Simulation summary

At the r2SCAN-D4//PBE0-D3(BJ) level, the gas-phase reaction WO2(OEt)2 → WO2(OEt) + OEt (remark: not checked against measurements) shows a bond dissociation enthalpy (BDE) at 298 K of 433.9 kJ mol⁻¹.

According to binary-encounter-Bethe (BEB) theory on Hartree-Fock orbitals with an ωB97M-V threshold, gaseous SiF3(SH) (name: trifluoro(sulfanyl)silane) (remark: not checked against measurements) has an electron-impact TICS at 12 eV of 0.109 Å², an electron-impact TICS at 15 eV of 0.577 Å², an electron-impact TICS at 20 eV of 1.69 Å², an electron-impact TICS at 30 eV of 4.28 Å², an electron-impact TICS at 50 eV of 6.90 Å² and an electron-impact TICS at 70 eV of 7.81 Å².

According to hybrid DFT (HSE06), an O atom (bonded to 2 Si at 1.61 to 1.68 Å with an angle of 131°; 3.1 Å from the defect's centre; 1.4 Å into the amorphous SiO2 from the interface) at a Si dangling bond (backed by three Si, a centre of the Pb family) (charge -1; 0.7 Å into the Si from the interface) in a stack of SiO2 on Si(001) under 1.5% biaxial tension (remark: one small model of the interface) has an IAO partial charge on O in the ground state of -0.92 e.

According to r2SCAN with semicore states, a Zn atom (bonded to 4 O at 1.91 to 2.12 Å) in a-InGaZnO₄ model prepared by cooling at 270 K/ps (pristine, quenched model 4) (remark: such values missed their lab check; a learned potential made the glass) has a C_Q (e²qQ/h) of ⁶⁷Zn of 21.3 MHz.